Computed values

monoclinic ScP3O9 in Cc, #9, conduction-band electrons; r²SCAN+SOC (remark: The electrons are so heavy that they may hop rather than move in bands, which the calculation assumes); thermopower S with 1e+18 carriers/cm³ at 600 K -786 μV K⁻¹; thermopower S with 1e+19 carriers/cm³ at 600 K -588 μV K⁻¹; thermopower S with 1e+20 carriers/cm³ at 600 K -389 μV K⁻¹; thermopower S with 1e+21 carriers/cm³ at 600 K -193 μV K⁻¹
monoclinic Na3FeO3 in P2_1/c, #14; r²SCAN+U; one-dimensional r.m.s. amplitude of vibration of sodium atoms at 0 K 0.065 Å; one-dimensional r.m.s. amplitude of vibration of iron atoms at 0 K 0.041 Å; one-dimensional r.m.s. amplitude of vibration of oxygen atoms at 0 K 0.062 Å
maricite-type NaFePO4; r²SCAN+U; phonon contribution to the Helmholtz free energy (T = 50 K) 80 meV per atom; phonon contribution to the Helmholtz free energy (T = 100 K) 79 meV per atom; phonon contribution to the Helmholtz free energy (T = 200 K) 70 meV per atom; phonon contribution to the Helmholtz free energy (T = 298 K) 53 meV per atom; phonon contribution to the Helmholtz free energy (T = 600 K) -29 meV per atom; phonon contribution to the Helmholtz free energy (T = 1000 K) -192 meV per atom
BaPbO3 in Imma; DFT-r2SCAN; formation energy per atom -1.9 eV/atom
monoclinic MnHfO4 in P2/c, #13, at T = 600 K; r²SCAN+U; intragranular κ_lat along the a axis (grain size 100 nm) 2.5 W/mK; lattice thermal conductivity κL of an individual 100 nm crystallite along the b axis 1.6 W/mK; grain-interior phonon thermal conductivity parallel to c at 100 nm grain size 2.5 W/mK
triclinic PbC4NH5S2 in P-1, #2, hole transport; HSE06+SOC; thermopower S with 1e+18 carriers/cm³ at 600 K 677 μV K⁻¹; thermopower S with 1e+19 carriers/cm³ at 600 K 479 μV K⁻¹; thermopower S with 1e+20 carriers/cm³ at 600 K 283 μV K⁻¹; thermopower S with 1e+21 carriers/cm³ at 600 K 97 μV K⁻¹
L10-ordered MnGa; DFT-r2SCAN; orientation-averaged linear CTE (100 K) 10.9 ×10⁻⁶ K⁻¹; orientation-averaged linear CTE (200 K) 15.6 ×10⁻⁶ K⁻¹; orientation-averaged linear CTE (300 K) 16.8 ×10⁻⁶ K⁻¹; orientation-averaged linear CTE (400 K) 17.3 ×10⁻⁶ K⁻¹; orientation-averaged linear CTE (500 K) 17.5 ×10⁻⁶ K⁻¹; orientation-averaged linear CTE (700 K) 17.8 ×10⁻⁶ K⁻¹
rhombohedral Ge8Te7Se in R3m, #160; r²SCAN+rVV10 and r²SCAN; maximum thickness-shear-mode (TSM) coupling coefficient k² 28.5 %; maximum effective transverse piezoelectric coefficient e31,f 3.37 C/m²; maximum energy harvesting figure of merit 10.5 GPa